[r²SCAN+U] Na4Ni(PO4)2 [P2_1/c] (remark: the magnetic order is undecided): maximum local magnetic moment = 1.69 μB, μ0M = 0.00 T, energetic preference for ferromagnetism over the lowest-lying alternative ordering = 0.0 meV per magnetic atom
[DFT-r2SCAN] AgRuO4 [I4_1/a]: net magnetization = 0.00 μB/atom
[DFT-HSE06] Ga3AlN4 [Pm]: enthalpy of formation = -0.79 eV/atom
[r²SCAN+U] LiMnVO4(010) slab [Cmcm]: ionisation energy = 6.92 eV
[DFT-r2SCAN] BaSi2-type SrGe2 (remark: without LO-TO splitting): highest Γ-point phonon frequency = 290 1/cm
[DFT-HSE06] ZrGeO4 [I41/amd]: theoretical Eg = 6.24 eV
[DFT-r2SCAN] Ca2Si2Sb3P(111) slab [C2]: surface energy per unit area = 0.56 J/m²
[DFT-r2SCAN] Ti4NbN4 [I4/m]: enthalpy of formation = -1.71 eV/atom
[DFT-r2SCAN] Sr3V2O8(01-18) slab [R-3m]: surface energy per unit area = 0.81 J/m²
[AMSET without the carriers' screening of phonons (r²SCAN's bands fitted to HSE06's, with spin-orbit coupling)] AgMgGaTe3 [Cm]: n-type Seebeck coefficient S (10¹⁹ cm⁻³, 600 K, AMSET) = -273 μV K⁻¹, electron POP scattering rate at 600 K (undoped crystal) = 61.9 per ps, relative contribution of polar optical phonons to electron scattering in the pure crystal at 600 K = 86 %
[r²SCAN+rVV10] ZnCN2(110) slab [I-42d]: surface energy per unit area = 0.53 J/m²
[r²SCAN+rVV10] Ba2ZnS3 [Pnma]: lattice thermal conductivity κa at room temperature from r2SCAN BTE calculations = 2.17 W/m-K, b-axis lattice thermal conductivity at room temperature from the Boltzmann transport equation with r2SCAN = 2.57 W/m-K, c-axis κ_lat at room temperature from first-principles Boltzmann transport (r²SCAN) = 1.90 W/m-K, phonon mean free path at 50% cumulative lattice thermal conductivity at room temperature (BTE, r2SCAN) = 32.6 nm, κL (avg., isotopically pure, 300 K, r2SCAN-BTE) = 2.23 W/m-K, Γ_4ph/Γ_total of heat-carrying phonons at room temperature (r2SCAN, BTE) = 4.2 %
[DFT-r2SCAN] Sc4PdZn3 [P4/mmm]: average volume per atom = 18.3 Å³ per atom
[DD-r²SCANH with spin-orbit coupling] BaGa(BO3)F2 [P6_3/m]: theoretical Eg = 9.41 eV
[r²SCAN+rVV10] YAlTe3 [Ama2]: splitting between the lowest and next conduction bands at the conduction band minimum = 0.19 eV, closest approach in energy of the top valence band to the next lower band around the VBM = 0.26 eV, hole effective mass in the lightest direction = 0.20 m₀, hole effective mass in the heaviest direction = 2.68 m₀, depth of the highest opposite-spin valence state below the valence band maximum = 0.00 eV, splitting between the top two valence bands at the VBM = 0.35 eV
[DFT-HSE06] CaSnF4 [P4/mmm]: net magnetization = 0.00 μB/atom
[DFT-HSE06] Ge4Se3S [Pmn2_1]: enthalpy of formation = -0.16 eV/atom
[DFT-r2SCAN] CaNi2Si2 [I4/mmm]: ρ(300 K) for 8 nm × 8 nm wire (r2SCAN, SOC-corrected where applicable) = 22.0 μΩ-cm, r2SCAN Drude scattering time τ of electrons at room temperature, including any SOC correction = 12.3 fs, phonon contribution to the resistivity at 77 K from Ziman's formula with the r2SCAN functional and any spin-orbit coupling (SOC) correction = 1.73 μΩ-cm, unscreened free-carrier plasma energy (r2SCAN meta-GGA, any SOC correction included) = 5.51 eV, temperature coefficient of the phonon-limited resistivity at room temperature (r2SCAN, with any spin-orbit correction) = 0.382 % per K, r2SCAN electrical resistivity anisotropy ratio (max/min, including any SOC correction) = 1.10
[r²SCANh] BaTe2O6 [Cmcm]: enthalpy of formation = -1.67 eV/atom
[DFT-r2SCAN] Co4Ru3 [I4/mmm]: density = 10.52 g/cc, E_compound − E_competing phases = 235 meV/atom, E_coh = 5.16 eV/atom, density of states at the Fermi energy = 1.11 per eV per atom
[DFT-r2SCAN] AgZn2GaS4 [I-42m]: compression modulus = 74 GPa
[DFT-r2SCAN] Sc2Zr5O13 [R3]: shear modulus G = 100 GPa, elastic modulus = 259 GPa
[r²SCAN+rVV10] In7GaSb8 [F-43m]: net magnetization = 0.00 μB/atom
[DFT-r2SCAN] orthorhombic MgGeN2 [Pna21]: fully quasi-harmonic mean linear thermal expansivity at room temperature computed with r2SCAN = 4.3 ppm/°C, fraction of the positive contribution to thermal expansion canceled by modes with negative Grüneisen parameters at room temperature (r2SCAN) = 4 %